{"compound": "SnGeSeTe", "space_group": "Pmc21", "method": "rVV10", "E_f [eV atom⁻¹]": -0.23}
{"compound": "HfPtTe6Zr", "space_group": "Cm", "method": "r2SCAN+rVV10", "E_f [eV atom⁻¹]": -0.76}